Simulation summary

1. Ta2CuPdAl2 (space group C2/m): HSE06 hybrid DFT volume 15 Å³ per atom
2. CuAgHgSiSeTe3 (space group P1): DFT (PBEsol) volume 27 Å³ per atom
3. RbMgAuS2 (space group Cmme): DFT (PBEsol) (remark: doubtful) electron band mass 0.39 m_0
4. B19 NbPt, +3.6% shear strain between [010] and [001]: SG4 minimum optical phonon frequency ω_min at the Γ point (imaginary modes negative) 91.57 cm^-1
5. AlB4N3P2 (space group R3m), -1% biaxial strain in the (0001) plane: HSE06 hybrid DFT calculated band gap 1.1 eV
6. Na2H2ClF3 (space group Pm), +4.5% biaxial strain in the (001) plane: MACE-MPA-0 (machine-learned potential) ΔE vs. the undeformed cell 6.522 meV atom⁻¹, average of the two in-plane principal stresses (tension taken as positive) 1.380 GPa
7. TiZrTaSe6 (space group P3m1), -0.75% biaxial strain in the (0001) plane: rVV10 (remark: without LO-TO splitting) highest phonon wavenumber at q = 0 (without LO–TO splitting) 283 cm^-1
8. RuAlO4 (space group P21/c): HSE06 hybrid DFT magnetization M 0.2 μB/atom